Simulation summary

With DFT-PBEsol, we obtain for RbNaS [P4/nmm] (ε_[001] = -0.5%, uniaxial) an average lateral strain of 0.176 %.

Calculations on In$_2$GaAl$_2$N$_5$ [R3m] (ε_[1-100] = +2%, uniaxial) with DFT-r2SCAN yield an average lateral strain of -0.508 %.

With DFT-r2SCAN, we obtain for Rh$_3$Zn$_2$Sb [P-3m1] (ε_[11-20] = +2%, uniaxial) an average lateral strain of -0.648 %.

Calculations on chalcopyrite ZnSnN$_2$ (ε_[001] = +2%, uniaxial) with DFT-r2SCAN yield an average lateral strain of -0.775 %.

Calculations on Ca3AlN3 [P4/mmm] (+2% uniaxial strain along [001]) with DFT-r2SCAN yield an average lateral strain of -0.543 %.

With DFT-r2SCAN, we obtain for hexagonal TaB$_2$ (ε_[11-20] = -1%, uniaxial) an average lateral strain of 0.242 %.

With HSE06+D3, we obtain for H$_3$SBr [R3m] (ε_[1-100] = -3%, uniaxial) an average lateral strain of 1.974 %.

Calculations on In3SbSe2 [I4/mmm] (+0.8% uniaxial strain along [110]) with DFT-PBEsol yield an average lateral strain of -0.173 %.